PBEsol on HSE06 geometries gives gallium on the hafnium site complexed with yttrium on the hafnium site (Ga$_{Hf}$–Y$_{Hf}$) in ZrHfO$_4$ (Pc) (polar orthorhombic phase, Hf and Zr in alternate (001) planes, charge -1, spin 1/2, about C1 symmetry, nucleus: Zr with 7 O at 2.02 to 2.27 Å, 2.27 Å from the atom with the most spin) (remark: a lower, rearranged state exists; the isotropic part lacks core polarization) an anisotropic component (A∥ − A$_{iso}$)/2 of the ⁹¹Zr hyperfine tensor of 0.23 MHz. r²SCAN on HSE06 geometries predicts that Cl on O's site next to interstitial O in monoclinic ZrO2 (P21/c) (charge -2, spin 1/2, on the O site with 3 Zr at a mean 2.09 Å, about C1 symmetry, nucleus: Zr with 7 O at 2.05 to 2.21 Å, 3.38 Å from the atom with the most spin) (remark: hardly checked against measurements for such a metal; the orbital term is left out, and may be large; the isotropic part lacks core polarization; in a test radical the isotropic part was over 25% off the all-electron value) has an anisotropic component (A∥ − A$_{iso}$)/2 of the ⁹¹Zr hyperfine tensor of 0.70 MHz. DD-PBE0 on HSE06 geometries gives aluminum on the silicon site complexed with fluorine on the oxygen site (Al$_{Si}$–F$_{O}$) in zircon-type ZrSiO$_4$ (charge -1, spin 1/2, about Cs symmetry, nucleus: Zr with 7 O at 2.16 to 2.34 Å and 1 F at 2.25 Å, with the most spin) (remark: hardly checked against measurements for such a metal; the orbital term is left out, and may be large; the isotropic part lacks core polarization) an anisotropic component (A∥ − A$_{iso}$)/2 of the ⁹¹Zr hyperfine tensor of 27.9 MHz.